Simulation summary

crystal; space group; system; functional; surface energy [J/m2]
Fe2CoAu; Pmmm, #47; (1 1 0) surface, thickness t = 4.3 Å; DFT (PBE); 1.5
ZrFePdSi2; I-4m2, #119; (1 0 0) surface, thickness t = 7.7 Å; PET-OMat-S (machine-learned potential); 1.9